Compound; Space group; System; Functional; Result
tetragonal Cu1 Mo1(110) surface; P4/mmm; 7.2 Å thick film; DFT (LDA); DOS within ~0.2 eV of E_F 0.844 states/eV per atom
monoclinic Ni7 Si3; C2/m; -; PET-OMat-S (machine-learned potential); lowest Γ-point phonon frequency excluding acoustic modes (imaginary reported as negative) 103.5 cm-1
tetragonal Au1 I4 K5; I4/mmm; -; SevenNet-l3i5+D3(BJ) (machine-learned potential); formation energy per atom -1.43 eV/atom
orthorhombic Cu2 S2 Se1 Sn1; Cmc2₁; -; DFT-HSE06; theoretical bandgap 0.65 eV
Ca2Cr3O8; C2/m; (110) surface, 10.2 Å film; DFT-PBEsol; "DOS within ~0.2 eV of E_F 0.432 states/eV per atom; electron spin polarization in an energy window around E_F 100 %; maximum local spin moment 2.009 Bohr magnetons"
hexagonal C2 Ge1 Nb4 Si1(112̄0) surface; P6̄m2; 4.8 Å thick film; r²SCAN+D3(BJ); surface energy per unit area 2.72 J/m²
monoclinic In1 Mg8 Pd2 Pt4 Zn1; P2/m; -; PET-MAD-S 1.6 (machine-learned potential); compression modulus 91 GPa
monoclinic C2 N1 Y6; C2/m; neutral vacancy on the yttrium sublattice (next to 3 C), 36-atom supercell, elemental reference states; DFT-PBEsol; energy of formation 3.60 eV